At the PBEsol on HSE06 geometries level, F(i)–Ga(Zr) in monoclinic zirconium oxide (P21/c) (charge -1, spin 1/2, about C1 symmetry, nucleus: Zr with 7 O at 2.09 to 2.29 Å and 1 F at 2.15 Å, 2.22 Å from the atom with the most spin) (remark: this charge is never the stable one; the isotropic part lacks core polarization) shows a ⁹¹Zr dipolar hyperfine term T (A∥ = a_iso + 2T) of 0.55 MHz.

At the ωB97X-D3(BJ) level, gaseous Ni(CO)3(CNMe)⁻ (doublet, in loosely held pieces, anion of: tricarbonyl(methyl isocyanide)nickel) shows a ZPE of 1.876 eV.

According to DFT (PBEsol), an isolated Zn adatom on clean Ta-terminated θ-TaN(0001) (before reaction with the surface) (remark: the same calculation in r2SCAN+rVV10 missed its lab check) has an energy gain on adsorption of an isolated atom, E(slab) + E(free atom) − E(adatom/slab) of 2.07 eV.

According to DFT (r2SCAN), a Zn atom (bonded to 4 O; 3.87 Å from the defect) at interstitial H (charge +1; as a hydroxyl; nearest metals Ga at 2.4 Å, Zn at 2.5 Å, Ga at 2.5 Å, Ga at 2.6 Å and Zn at 3.3 Å) in amorphous Ga-Zn oxide (Ga:Zn = 2:1) (remark: such values missed their lab check; a learned potential made the glass) has a ⁶⁷Zn quadrupole coupling constant (C_Q) of 18.0 MHz and an asymmetry parameter η of the electric field gradient tensor of 0.38.

According to r²SCAN+rVV10//rev-vdW-DF2, the reaction SiH2I2* → SiHI2* + H* on Si-terminated tetragonal WSi2(112) precovered with 4.0 N(CH3)2 per nm² (1.24 nm² of surface per periodic cell) (remark: not checked against measurements) has a Δ_rE for separately adsorbed species of -0.49 eV.

According to r²SCAN+rVV10, the band of the antisymmetric C-H stretch of CH3 bonded to Sn (4 modes per cell) at the reacting site after the step O-SnMe3* + H2O → O-SnMe2(OH)* + CH4 (earlier: SnMe4 binds at O-H and loses Me as CH4) on amorphous InGaZnO4 surface carrying 6.9 × 10¹⁴ OH/cm² (cell covering 1.2 square nanometres) (remark: such values missed their lab check in r2SCAN+rVV10; one small patch, and a learned potential made the glass; the product may have lower forms) has a mean harmonic wavenumber weighted by IR intensity of 3135 1/cm, an anharmonic wavenumber estimated from a Morse potential of 3007 1/cm and a harmonic band position after H → D exchange of 2324 1/cm.

According to ωB97M-V/SMD//B3LYP-D4 with no outer waters, the aqueous equilibrium [Cd(C2H4NO2)(H2O)4]⁺ + C2H4NO2⁻ ⇌ [Cd(C2H4NO2)2(H2O)2] + 2 H2O (ligand, in any protonation state: glycinate) (remark: this method missed its lab check; the method's mean absolute error on like measurements is 9.3 log units) has a log K for binding at 25 °C of 10.0 and a Δ_rG° at 25 °C of -57.3 kJ/mol.

At the harmonic transition-state theory on rev-vdW-DF2 level, the reaction RhCl(PF3)2* + H* → Rh(PF3)2* + HCl* on Rh(111) precovered with 5.1 H per nm² (1.57 nm² of surface per periodic cell) (remark: this method missed its lab check on clean surfaces' barriers; it may split as it lands; the barrier may be too low, as DFT didn't follow the whole path; DFT didn't follow the whole path; may be too fast, as any rise to the separated fragments isn't counted) shows a 200 °C forward rate constant per site at unit coverages, log10(k/s⁻¹) of -0.9, a 300 °C forward rate constant per site at unit coverages, log10(k/s⁻¹) of 1.9 and a 400 °C forward rate constant per site at unit coverages, log10(k/s⁻¹) of 3.9.